DFT results

- SiO<sub>2</sub>/Si<sub>0.75</sub>Ge<sub>0.25</sub>(001) stack (unstrained substrate), mean line of the regular Ge atoms inside the Si0.75Ge0.25 in a stack: PBEsol ΔSCF on HSE06 geometries (remark: one small model of the interface; the alloy is an ordered stand-in) Ge 2p BE shift with respect to GeH<sub>4</sub> vapour (energy zero: Si<sub>0.75</sub>Ge<sub>0.25</sub> valence band maximum for the solid, vacuum level for the vapour) -7.59 eV